{"formula": "F10HgSr4", "sg": "I4/m", "xc": "r²SCAN", "E_f [eV atom⁻¹]": -3.71}
{"formula": "In3Se2", "sg": "Fdd2", "xc": "r2SCAN+rVV10", "shortest In–Se bond length [Å]": 2.80}
{"formula": "C4H8ClNO2S", "sg": "P2_1/c", "xc": "r2SCAN+rVV10", "average Bader volume per C atom [Å³]": 9.5, "average Bader volume per H atom [Å³]": 4.4, "average Bader volume per O atom [Å³]": 17.5, "average Bader volume per N atom [Å³]": 10.8, "average Bader volume per S atom [Å³]": 22.1, "average Bader volume per Cl atom [Å³]": 32.0}
{"formula": "InLa2Sb4", "sg": "P-4m2", "xc": "r2SCAN+rVV10", "spectral reflectance R(λ) at 450 nm [%]": 49, "spectral reflectance R(λ) at 550 nm [%]": 45, "spectral reflectance R(λ) at 633 nm [%]": 41, "spectral reflectance R(λ) at 650 nm [%]": 40}
{"formula": "Mn10N8Zn", "sg": "C2/m", "xc": "r²SCAN", "number of electrons in occupied 3d states per Zn atom": 9.9, "occupied Zn 3d band center relative to the Fermi level [eV]": -7.91, "number of electrons in occupied 3d states per Mn atom": 5.3, "occupied Mn 3d band center relative to the Fermi level [eV]": -3.71, "number of electrons in occupied 2p states per N atom": 4.4, "occupied N 2p band center relative to the Fermi level [eV]": -5.36}
{"formula": "AgBaLaTe3", "sg": "Cmcm", "xc": "r2SCAN+rVV10", "calculated minimum direct band gap with spin-orbit coupling [eV]": 1.40}
{"formula": "C12H28B10Si2", "sg": "C2/m", "xc": "r2SCAN+rVV10", "cell volume per atom [Å³ per atom]": 9.9}
{"formula": "Ba2CrF6", "sg": "Cmce", "xc": "r2SCAN+U", "band gap pressure coefficient [meV/GPa]": -71.5, "calculated volume deformation potential of the band gap aV [eV]": 4.30, "calculated direct-gap volume deformation potential aV [eV]": 4.19, "slope of ln(magnetic moment) vs. ln(volume)": 0.03, "inverse volume compressibility [GPa]": 60.2}
{"formula": "Sr3La(CN2)2F5", "sg": "Cm", "xc": "r²SCAN", "Bader partial charge averaged over Sr sites [e]": 1.68, "Bader partial charge averaged over La sites [e]": 2.28, "Bader partial charge averaged over C sites [e]": 1.69, "Bader partial charge averaged over N sites [e]": -1.63, "Bader partial charge averaged over F sites [e]": -0.84}
{"formula": "RbK2IrH6", "sg": "Fm-3m", "xc": "r2SCAN shifted to the HSE06 gap", "long-wavelength refractive index": 1.79, "high-frequency dielectric constant": 3.22, "589 nm refractive index": 1.83, "Abbe value": 29, "photon energy hν at the 1 per micron onset of direct absorption [eV]": 5.41, "calculated excess of the optical onset over the energy gap [eV]": 0.69}
{"formula": "Ca11Sb9Zn", "sg": "Iba2", "xc": "r2SCAN+rVV10", "N_3d(EF) of Ca in states/(eV·Ca atom)": 0.086, "N_3d(EF) of Zn in states/(eV·Zn atom)": 0.012, "N_5s(EF) of Sb in states/(eV·Sb atom)": 0.011, "N_5p(EF) of Sb in states/(eV·Sb atom)": 0.34}
{"formula": "OSb3Sr5", "sg": "I4/mcm", "xc": "r2SCAN+rVV10", "m*_DOS (electrons) [m₀]": 4.5, "300 K effective density of conduction-band states NC [cm⁻³]": 2.4e+20, "energy separation to the next conduction band of the same spin [eV]": 0.00, "mh [m₀]": 0.64, "hole DOS mass mdh [m₀]": 1.3, "effective density of states for holes at T = 300 K [cm⁻³]": 3.8e+19}
{"formula": "Pb3Zn3V2TeO14", "sg": "P321", "xc": "r²SCAN", "elastic constant C11 [GPa]": 93.0, "elastic constant C12 [GPa]": 38.5, "elastic constant C13 [GPa]": 50.9, "elastic constant C33 [GPa]": 125, "elastic constant C44 [GPa]": 18.9, "elastic constant C14 [GPa]": 3.2}
{"formula": "Cl6Li5Na", "sg": "C2/m", "xc": "r2SCAN shifted to the HSE06 gap", "photon energy hν at the 1 per micron onset of direct absorption [eV]": 7.46, "calculated excess of the optical onset over the energy gap [eV]": 0.01, "photon energy hν at the 10 per micron onset of direct absorption [eV]": 8.01, "direct absorption coefficient at 589 nm [per μm]": 0.00, "η_max of an ideal 0.5 μm thick solar cell (direct transitions only) [%]": 0.0}
{"formula": "CsKSe", "sg": "Pnma", "xc": "r2SCAN+rVV10", "electron band mass [m₀]": 0.29}
{"formula": "O6SbSnV", "sg": "P4_2nm", "xc": "r2SCAN+U", "average Bader volume per Sn atom [Å³]": 9.8, "average Bader volume per V atom [Å³]": 8.0, "average Bader volume per Sb atom [Å³]": 9.0, "average Bader volume per O atom [Å³]": 12.6}
{"formula": "CsO5Sr2U", "sg": "Immm", "xc": "r2SCAN+U", "shortest U–O bond length [Å]": 2.14, "shortest Sr–O bond length [Å]": 2.44, "shortest Cs–O bond length [Å]": 3.24}
{"formula": "CuNa2O12P4", "sg": "C2/c", "xc": "r2SCAN+U", "main component Vzz of the EFG tensor at Na [×10²¹ V/m²]": 1.77, "asymmetry parameter η of the Na EFG tensor": 0.39, "unsigned quadrupole coupling constant (QCC) of Na [MHz]": 4.45, "max. NQR freq. (Na) [MHz]": 2.28, "main component Vzz of the EFG tensor at Cu [×10²¹ V/m²]": -19.2, "asymmetry parameter η of the Cu EFG tensor": 0.04}
{"formula": "C5H5O4Cl", "sg": "P-1", "xc": "r2SCAN+rVV10", "energy above the hull (EAH) [meV per atom]": 188, "atomisation energy per atom [eV atom⁻¹]": 4.83, "ρ_calc [g/cm^3]": 1.73}
{"formula": "Cl6Rb3U", "sg": "P2_1/c", "xc": "r2SCAN+U", "U local moment [μ_B]": 2.72}
{"formula": "SrPt5P2", "sg": "Immm", "xc": "r²SCAN", "interband ε2 at 0.5 eV": 61, "interband ε2 at 0.75 eV": 41, "interband ε2 at 1 eV": 30, "interband ε2 at 1.25 eV": 21, "interband ε2 at 1.5 eV": 16, "interband ε2 at 2 eV": 14}
{"formula": "AgMg4Pd3", "sg": "R-3m", "xc": "r²SCAN", "density of states at the Fermi level [per eV per atom]": 0.33}
{"formula": "C9H3Cl3N4O5", "sg": "P2_1", "xc": "HSE", "calculated lowest direct bandgap [eV]": 3.75, "calculated E_gap with SO coupling [eV]": 3.69}
{"formula": "Co3IrNi4", "sg": "C2/m", "xc": "r²SCAN", "average Bader volume per Co atom [Å³]": 10.5, "average Bader volume per Ni atom [Å³]": 10.7, "average Bader volume per Ir atom [Å³]": 15.4}